Calculated properties

Within r2SCAN, the (110) surface of Ho5ZnIn4 (P4/mmm) (remark: on (110), N next to Ho, H to Ho and Zn) is found to have a barrier to splitting adsorbed NH3 in r2SCAN of 1.04 eV, an energy of NH3's fragments side by side in r2SCAN of -2.04 eV and a transition-state energy for splitting NH3 in r2SCAN of -0.093 eV. Within r2SCAN, a (10-1)-oriented Sc3AsTe2 surface (C2/m) (remark: on (10−1), N next to Sc, H to As and Sc) is found to have a barrier to splitting adsorbed NH3 in r2SCAN of 1.56 eV, a barrier to splitting gaseous NH3 in r2SCAN of 0.49 eV and a transition-state energy for splitting NH3 in r2SCAN of 0.489 eV. a (10-10)-oriented Mn12Th2P7 surface (P-6) was studied in r2SCAN (remark: on the Mn2P side of (10−10), next to Mn), where its barrier to splitting adsorbed NH3 in r2SCAN equals 0.66 eV, its energy of NH3's fragments side by side in r2SCAN equals -2.26 eV and its transition-state energy for splitting NH3 in r2SCAN equals -0.352 eV. Within r2SCAN, a (20-1)-oriented Sn3Hg8Ba3 surface (C2/m) (remark: on the BaHg2 side of (20−1), N next to Ba, H to Ba and Sn) is found to have a barrier to splitting adsorbed NH3 in r2SCAN of 1.48 eV, a barrier to splitting gaseous NH3 in r2SCAN of 0.86 eV and a transition-state energy for splitting NH3 in r2SCAN of 0.857 eV. Within r2SCAN, a (110)-oriented InZn4Sm5 surface (P4/mmm) (remark: on (110), N next to Sm, H to Sm and Zn) is found to have a barrier to splitting adsorbed NH3 in r2SCAN of 0.98 eV, a barrier to splitting gaseous NH3 in r2SCAN of 0.04 eV, an energy of NH3's fragments side by side in r2SCAN of -1.63 eV and a transition-state energy for splitting NH3 in r2SCAN of 0.043 eV. The (010) surface of Mn2Co3Ga (Cmmm) was studied in r2SCAN (remark: on (010), nearest to Co and Mn), where its barrier to splitting adsorbed NH3 in r2SCAN equals 0.93 eV, its barrier to splitting gaseous NH3 in r2SCAN equals 0.16 eV, its energy of NH3's fragments side by side in r2SCAN equals -0.94 eV and its transition-state energy for splitting NH3 in r2SCAN equals 0.158 eV. a (110)-oriented AlCuEr2 surface (Fm-3m) was studied in r2SCAN (remark: on (110), N next to Er, H to Cu and Er), where its barrier to splitting adsorbed NH3 in r2SCAN equals 0.63 eV, its transition-state energy for splitting NH3 in r2SCAN equals -0.392 eV and its energy of NH3's fragments side by side in r2SCAN equals -1.96 eV. Within r2SCAN, a (110)-oriented zinc blende GaSb surface (remark: on (110), N next to Ga, H to Sb) is found to have a barrier to splitting adsorbed NH3 in r2SCAN of 1.45 eV, a barrier to splitting gaseous NH3 in r2SCAN of 0.39 eV, an energy of NH3's fragments side by side in r2SCAN of 0.13 eV and a transition-state energy for splitting NH3 in r2SCAN of 0.391 eV.